Simulation summary

formula; symmetry; system; theory; remark; result
NbSiC2; P-4m2, No. 115; B-on-C substitution (B_C), 1 in 16; optB88-vdW; doubtful; D(E) averaged from about 0.4 eV below to about 0.4 eV above E_F 0.527 states/eV per atom
RbCsFCl; P4mm, No. 99; (1 1 0) face, 12.6 Å film; BLYP; -; ionization energy 5.67 eV
MnO; -; (001) film, about 11 Å thick, with Ni for the outermost Mn; DFT (PBEsol); -; "D(E) averaged from about 0.2 eV below to about 0.2 eV above E_F 0.775 states/eV per atom; spin polarization P close to the Fermi level -39.91 %; maximum site-projected spin moment 4.212 Bohr magnetons"
Au2Sc; I4/mmm, No. 139; (1 0 0) face, 5.3 Å film; DFT (PBE); -; D(E) averaged from about 0.2 eV below to about 0.2 eV above E_F 0.763 states/eV per atom